Simulation summary

B2GP-PLYP-D3(BJ)//ωB97X-D3(BJ) run on the gas-phase dissociation Cr(C2H4)(CO)4 → Cr(C2H4)(CO)3 + CO (remark: not checked against measurements) finished: bond dissociation energy at 0 K = 1.92 eV
CCSD(T)//ωB97X-D3(BJ) run on Co(CO)(N2) + NO dissociation channel of the isolated Co(CO)(NO)(N2) molecule (remark: not checked against measurements; some of this molecule's thresholds have a large triples correction) finished: bond dissociation energy at 0 K = 1.60 eV